compound & symmetry & system & theory & remark & result \\
\hline
cubic copper (Cu) & Fm-3m, no. 225 & substitutional Co-Ti pair (both on Cu sites), 108-site supercell, 4.39 Å apart, on lattice sites 4.37 Å apart, sharing 2 host neighbours & DFT (r2SCAN) & - & shortest Ti-Cu distance 2.57 Å; displacement of Ti off the lattice site 0.00 Å \\
Si(OEt)4 adsorbed on fluorinated bixbyite Y2O3(111), with 3.1 bridging F per nm² & - & coverage 0.52 per nm², intact & r2SCAN+rVV10 & - & shortest bond from adsorbate O to surface Y 2.37 Å; shortest bond from adsorbate Si to surface O 1.68 Å; largest change in Si-O bond length on adsorption 0.176 Å \\
SiF₄ on the bare (111) surface of bixbyite In₂O₃ & - & coverage 0.56 per nm², reacted: split into SiF3 (on O) and F (on In), 1 Si-F bond opened & rev-vdW-DF2//r2SCAN+rVV10 & not checked against measurements; other products may be lower & reactive adsorption energy from the gas (negative if exothermic) -1.57 eV \\
gaseous RhCp(CO)(CNMe) & - & name: carbonyl(cyclopentadienyl)(methyl isocyanide)rhodium & G0W0@ωB97X-D3(BJ)//ωB97X-D3(BJ) & not checked against measurements & binding energy of occupied level 7 (counted from the highest, with levels of like energy grouped) 12.7 eV; binding energy of occupied level 8 (counted from the highest, with levels of like energy grouped) 12.8 eV; binding energy of occupied level 9 (counted from the highest, with levels of like energy grouped) 13.3 eV; binding energy of occupied level 10 (counted from the highest, with levels of like energy grouped) 13.8 eV; binding energy of occupied level 11 (counted from the highest, with levels of like energy grouped) 14.6 eV; binding energy of occupied level 12 (counted from the highest, with levels of like energy grouped) 14.8 eV \\